Computed values

Hf$_{2}$BAs (Cmcm, No. 63) | PET-OMAD-S (machine-learned potential) | polycrystalline shear modulus in the Voigt-Reuss-Hill approximation: 82.01 GPa | E$_{Hill}$: 203.8 GPa | ν$_{VRH}$: 0.243 | speed of sound (longitudinal, polycrystalline): 4.547 km s⁻¹ | transverse elastic wave velocity in the polycrystal: 2.650 km s⁻¹ | Θ$_{D}$ (elastic): 349.2 K
americium bromide (AmBr$_{2}$) (P2$_{1}$/c, No. 14) | GGA-PBEsol | polycrystalline shear modulus in the Voigt-Reuss-Hill approximation: 10.41 GPa | E$_{Hill}$: 26.56 GPa | largest local spin magnetic moment μ$_{spin}$: 6.528 μ_B | ν$_{VRH}$: 0.276 | speed of sound (longitudinal, polycrystalline): 2.146 km s⁻¹ | transverse elastic wave velocity in the polycrystal: 1.193 km s⁻¹
Mn3Au4In (I4/mmm) | MACE-MPA-0 (machine-learned potential) (remark: not the ground state) | polycrystalline shear modulus in the Voigt-Reuss-Hill approximation: 22.52 GPa | E$_{Hill}$: 62.95 GPa | C$_{11}$: 150.9 GPa | C$_{12}$: 56.49 GPa | C$_{13}$: 98.97 GPa | C$_{33}$: 112.4 GPa
magnesium manganese silicide (MgMnSi) (P4/nmm, No. 129) | PET-OMat-S (machine-learned potential) | polycrystalline shear modulus in the Voigt-Reuss-Hill approximation: 51.15 GPa | E$_{Hill}$: 129.2 GPa | C$_{11}$: 137.6 GPa | C$_{12}$: 76.53 GPa | C$_{13}$: 56.51 GPa | C$_{33}$: 163.1 GPa
B$_{6}$NP$_{5}$ (Pmm2, No. 25) | PET-MAD-S 1.6 (machine-learned potential) | polycrystalline shear modulus in the Voigt-Reuss-Hill approximation: 136.7 GPa | E$_{Hill}$: 328.2 GPa | ν$_{VRH}$: 0.200 | Vickers hardness predicted by an empirical model: 20.64 GPa | speed of sound (longitudinal, polycrystalline): 10.98 km s⁻¹ | transverse elastic wave velocity in the polycrystal: 6.722 km s⁻¹
Pb$_{3}$Cl$_{4}$Br$_{2}$ (P$\bar{3}$m1, No. 164) | GGA-PBEsol | polycrystalline shear modulus in the Voigt-Reuss-Hill approximation: 11.11 GPa | E$_{Hill}$: 30.47 GPa | C$_{11}$: 54.76 GPa | C$_{12}$: 30.95 GPa | C$_{13}$: 35.44 GPa
Ba2AuN (R-3m) | r²SCAN | polycrystalline shear modulus in the Voigt-Reuss-Hill approximation: 17.83 GPa | E$_{Hill}$: 46.63 GPa | C$_{11}$: 58.19 GPa | C$_{12}$: 29.88 GPa | C$_{13}$: 27.88 GPa
intermetallic Ca$_{4}$ZnPb$_{2}$ (R$\bar{3}$m, No. 166), at the lattice parameters of Ca$_{4}$HgPb$_{2}$ | N12 | polycrystalline shear modulus in the Voigt-Reuss-Hill approximation: 19.00 GPa | E$_{Hill}$: 46.29 GPa | C$_{11}$: 53.78 GPa | C$_{12}$: 15.83 GPa | C$_{13}$: 12.67 GPa | C$_{33}$: 56.68 GPa
intermetallic Gd$_{2}$Cu$_{2}$In (P4/mbm, No. 127) | MACE-MPA-0 (machine-learned potential) | polycrystalline shear modulus in the Voigt-Reuss-Hill approximation: 26.71 GPa | E$_{Hill}$: 70.91 GPa | C$_{11}$: 92.28 GPa | C$_{12}$: 59.33 GPa | C$_{13}$: 57.58 GPa | C$_{33}$: 84.60 GPa
Sc$_{6}$SnGeTe$_{4}$ (C2/m, No. 12) | SevenNet-l3i5 (machine-learned potential) | polycrystalline shear modulus in the Voigt-Reuss-Hill approximation: 21.93 GPa | E$_{Hill}$: 56.70 GPa | ν$_{VRH}$: 0.292 | speed of sound (longitudinal, polycrystalline): 3.787 km s⁻¹ | transverse elastic wave velocity in the polycrystal: 2.051 km s⁻¹ | Θ$_{D}$ (elastic): 230.7 K
Al7As3Sb4 (R3m) | SevenNet-l3i5 (machine-learned potential) | polycrystalline shear modulus in the Voigt-Reuss-Hill approximation: 21.35 GPa | E$_{Hill}$: 56.65 GPa | C$_{11}$: 82.59 GPa | C$_{12}$: 37.33 GPa | C$_{13}$: 38.81 GPa | C$_{33}$: 97.35 GPa
hafnium tin arsenide (Hf$_{6}$Sn$_{2}$As) (P$\bar{6}$2m, No. 189) | PET-OMat-S (machine-learned potential) | polycrystalline shear modulus in the Voigt-Reuss-Hill approximation: 50.34 GPa | E$_{Hill}$: 132.0 GPa | C$_{11}$: 184.4 GPa | C$_{12}$: 78.89 GPa | C$_{13}$: 95.92 GPa | C$_{33}$: 140.1 GPa
intermetallic Pt$_{9}$AuSn$_{2}$ (P4/mmm, No. 123) | PET-OMat-S (machine-learned potential) | polycrystalline shear modulus in the Voigt-Reuss-Hill approximation: 39.86 GPa | E$_{Hill}$: 112.0 GPa | C$_{11}$: 226.3 GPa | C$_{12}$: 182.0 GPa | C$_{13}$: 178.3 GPa | C$_{33}$: 232.8 GPa
manganese zinc indium nitride (MnZn$_{2}$InN) (P4/mmm, No. 123) | MACE-MPA-0 (machine-learned potential) | polycrystalline shear modulus in the Voigt-Reuss-Hill approximation: 20.78 GPa | E$_{Hill}$: 57.74 GPa | C$_{11}$: 106.1 GPa | C$_{12}$: 75.97 GPa | C$_{13}$: 67.61 GPa | C$_{33}$: 151.7 GPa
intermetallic Ru$_{4}$Co$_{2}$NiAl$_{7}$ (C2/m, No. 12) | PET-OMat-S (machine-learned potential) | polycrystalline shear modulus in the Voigt-Reuss-Hill approximation: 109.8 GPa | E$_{Hill}$: 275.3 GPa | ν$_{VRH}$: 0.253 | speed of sound (longitudinal, polycrystalline): 6.829 km s⁻¹ | transverse elastic wave velocity in the polycrystal: 3.926 km s⁻¹ | Θ$_{D}$ (elastic): 554.8 K
TaWMoCo5 (Amm2) | PET-OMat-S (machine-learned potential) | polycrystalline shear modulus in the Voigt-Reuss-Hill approximation: 63.72 GPa | E$_{Hill}$: 175.4 GPa | ν$_{VRH}$: 0.377 | speed of sound (longitudinal, polycrystalline): 5.087 km s⁻¹ | transverse elastic wave velocity in the polycrystal: 2.263 km s⁻¹ | Θ$_{D}$ (elastic): 326.7 K
strontium molybdenum selenide (Sr$_{3}$MoSe$_{6}$) (C2/m, No. 12) | PET-MAD-S 1.6 (machine-learned potential) | polycrystalline shear modulus in the Voigt-Reuss-Hill approximation: 20.85 GPa | E$_{Hill}$: 51.98 GPa | ν$_{VRH}$: 0.247 | speed of sound (longitudinal, polycrystalline): 3.658 km s⁻¹ | transverse elastic wave velocity in the polycrystal: 2.121 km s⁻¹ | Θ$_{D}$ (elastic): 225.9 K
La2CoLiC (P4/mmm) | MACE-MPA-0 (machine-learned potential) | polycrystalline shear modulus in the Voigt-Reuss-Hill approximation: 28.89 GPa | E$_{Hill}$: 76.16 GPa | C$_{11}$: 121.7 GPa | C$_{12}$: 30.33 GPa | C$_{13}$: 32.64 GPa | C$_{33}$: 212.1 GPa
BiHf5N4 (C2/m) | PET-OMat-S (machine-learned potential) | polycrystalline shear modulus in the Voigt-Reuss-Hill approximation: 49.98 GPa | E$_{Hill}$: 136.3 GPa | ν$_{VRH}$: 0.364 | speed of sound (longitudinal, polycrystalline): 4.426 km s⁻¹ | transverse elastic wave velocity in the polycrystal: 2.048 km s⁻¹ | Θ$_{D}$ (elastic): 271.8 K
rubidium vanadium nitride (RbVN$_{2}$) (Fd$\bar{3}$m, No. 227) | SG4 | polycrystalline shear modulus in the Voigt-Reuss-Hill approximation: 37.80 GPa | E$_{Hill}$: 101.7 GPa | C$_{11}$: 139.9 GPa | C$_{12}$: 94.21 GPa | C$_{44}$: 53.00 GPa
intermetallic Ti$_{2}$Al$_{3}$Co$_{3}$ (R$\bar{3}$m, No. 166) | GGA-PBEsol | polycrystalline shear modulus in the Voigt-Reuss-Hill approximation: 92.07 GPa | E$_{Hill}$: 230.9 GPa | C$_{11}$: 292.0 GPa | C$_{12}$: 82.92 GPa | C$_{13}$: 85.14 GPa | C$_{33}$: 317.4 GPa
indium gallium aluminum antimonide (In$_{2}$GaAlSb$_{4}$) (P3m1, No. 156) | GGA-PBEsol | polycrystalline shear modulus in the Voigt-Reuss-Hill approximation: 23.23 GPa | E$_{Hill}$: 59.78 GPa | C$_{11}$: 80.05 GPa | C$_{12}$: 33.56 GPa | C$_{13}$: 24.34 GPa | C$_{33}$: 95.74 GPa
Cs2RuF6 (P-3m1) | SevenNet-l3i5 (machine-learned potential) | polycrystalline shear modulus in the Voigt-Reuss-Hill approximation: 8.04 GPa | E$_{Hill}$: 21.32 GPa | C$_{11}$: 39.21 GPa | C$_{12}$: 17.34 GPa | C$_{13}$: 13.14 GPa | C$_{33}$: 24.82 GPa
intermetallic Fe$_{4}$Pt$_{3}$Ni (Pmmm, No. 47) | EAM (force field) | polycrystalline shear modulus in the Voigt-Reuss-Hill approximation: 46.86 GPa | E$_{Hill}$: 129.6 GPa | ν$_{VRH}$: 0.383 | speed of sound (longitudinal, polycrystalline): 4.104 km s⁻¹ | transverse elastic wave velocity in the polycrystal: 1.788 km s⁻¹ | Θ$_{D}$ (elastic): 260.6 K
BaSrScFeO6 (F-43m) | r²SCAN (remark: not the ground state) | polycrystalline shear modulus in the Voigt-Reuss-Hill approximation: 99.51 GPa | E$_{Hill}$: 248.1 GPa | C$_{11}$: 293.4 GPa | C$_{12}$: 97.79 GPa | C$_{44}$: 100.7 GPa | largest local spin magnetic moment μ$_{spin}$: 2.433 μ_B
Sr$_{4}$SbAsBr$_{2}$ (I$\bar{4}$m2, No. 119) | PET-OMat-S (machine-learned potential) | polycrystalline shear modulus in the Voigt-Reuss-Hill approximation: 15.38 GPa | E$_{Hill}$: 37.93 GPa | C$_{11}$: 68.17 GPa | C$_{12}$: 15.45 GPa | C$_{13}$: 11.61 GPa | C$_{33}$: 24.92 GPa
Cd$_{3}$Hg$_{5}$Se$_{4}$Te$_{4}$ (R3m, No. 160) | PET-OMat-S (machine-learned potential) | polycrystalline shear modulus in the Voigt-Reuss-Hill approximation: 13.56 GPa | E$_{Hill}$: 36.24 GPa | C$_{11}$: 59.18 GPa | C$_{12}$: 27.32 GPa | C$_{13}$: 23.77 GPa | C$_{33}$: 64.36 GPa
barium magnesium gallium silicide (Ba$_{2}$Mg$_{6}$GaSi$_{2}$) (Cm, No. 8) | SevenNet-l3i5 (machine-learned potential) | polycrystalline shear modulus in the Voigt-Reuss-Hill approximation: 16.34 GPa | E$_{Hill}$: 42.54 GPa | ν$_{VRH}$: 0.302 | speed of sound (longitudinal, polycrystalline): 4.346 km s⁻¹ | transverse elastic wave velocity in the polycrystal: 2.316 km s⁻¹ | Θ$_{D}$ (elastic): 256.5 K
yttrium cobalt indium sulfide (Y$_{3}$CoInS$_{7}$) (P6$_{3}$, No. 173) | SevenNet-0 (machine-learned potential) | polycrystalline shear modulus in the Voigt-Reuss-Hill approximation: 21.99 GPa | E$_{Hill}$: 58.12 GPa | C$_{11}$: 81.81 GPa | C$_{12}$: 39.70 GPa | C$_{13}$: 37.46 GPa | C$_{33}$: 97.10 GPa
indium gallium phosphide (In$_{4}$GaP$_{5}$) (I$\bar{4}$, No. 82) | SevenNet-l3i5+D3(BJ) (machine-learned potential) | polycrystalline shear modulus in the Voigt-Reuss-Hill approximation: 35.18 GPa | E$_{Hill}$: 88.66 GPa | C$_{11}$: 102.9 GPa | C$_{12}$: 38.20 GPa | C$_{13}$: 43.19 GPa | C$_{33}$: 99.12 GPa
tantalum tungsten carbide (Ta$_{3}$WC$_{4}$) (Pm$\bar{3}$m, No. 221) | PET-MAD-S 1.6 (machine-learned potential) | polycrystalline shear modulus in the Voigt-Reuss-Hill approximation: 153.4 GPa | E$_{Hill}$: 390.1 GPa | C$_{11}$: 651.7 GPa | C$_{12}$: 101.3 GPa | C$_{44}$: 101.5 GPa | ν$_{VRH}$: 0.272
BeZn4S3Se2 (R3m) | MACE-MPA-0 (machine-learned potential) | polycrystalline shear modulus in the Voigt-Reuss-Hill approximation: 30.32 GPa | E$_{Hill}$: 78.94 GPa | C$_{11}$: 109.9 GPa | C$_{12}$: 47.07 GPa | C$_{13}$: 36.80 GPa | C$_{33}$: 137.2 GPa